formula	system	theory	remark	⁷¹Ga quadrupole coupling C_Q (eQV_zz/h) [MHz]
amorphous In-Ga-Zn oxide (In:Ga:Zn = 2:3:1)	Ga atom (bonded to 4 O at 1.84 to 1.94 Å), defect-free, quenched sample 4	r2SCAN with semicore states	such values missed their lab check; a learned potential made the glass	17.9
amorphous indium gallium oxide with an atomic In:Ga ratio of 1:2	Ga atom (bonded to 4 O; to 5 O without the defect; 2.40 Å from the defect) at an O vacancy (charge 0; the missing O was bonded to 1 In and 2 Ga; nearest metals Ga at 1.5 Å, In at 1.9 Å, Ga at 2.4 Å, In at 3.2 Å and Ga at 3.6 Å)	HSE06 on r2SCAN geometries	such values missed their lab check; a learned potential made the glass	20.7